Compound & System & Method & Remark & Result \\
\hline
Cl-covered GaN(10$\bar{1}$0) at a coverage of 8.1 Cl atoms/nm², starting from the clean surface & 0.99 nm² cell & r2SCAN+rVV10 & a rebuilt layer, which a real surface needn't reach; from a provisional projection & initial-state average ICOHP of the back bonds to N left unbroken, for surface Ga that gains 1 added Cl neighbors -6.15 eV; post-modification mean ICOHP of surviving back bonds to N at surface Ga bonded to 1 added Cl -6.13 eV \\
S-covered TiN(100) at a coverage of 16.8 S atoms/nm², starting from the clean surface & 0.71 nm² cell & r2SCAN+rVV10 & a rebuilt layer, which a real surface needn't reach; from a provisional projection; the slab may be too thin & initial-state average ICOHP of the back bonds to N left unbroken, for surface Ti that gains 2 added S neighbors -3.11 eV; post-modification mean ICOHP of surviving back bonds to N at surface Ti bonded to 2 added S -2.73 eV \\
initially bare β-Si3N4(10-10), after replacing 1.5 N per nm² by 3 Br each & 1.32 nm² cell & r2SCAN+rVV10 & a rebuilt layer, which a real surface needn't reach; from a provisional projection & initial-state average ICOHP of the back bonds to N left unbroken, for surface Si that gains 1 added Br neighbors -8.90 eV; post-modification mean ICOHP of surviving back bonds to N at surface Si bonded to 1 added Br -7.76 eV \\
initially bare cubic TaN(100), after adsorbing 2.6 F per nm² & 0.77 nm² cell & r2SCAN+rVV10 & from a provisional projection; the starting surface has a lower form & initial-state average ICOHP of the back bonds to N left unbroken, for surface Ta that gains 1 added F neighbors -4.08 eV \\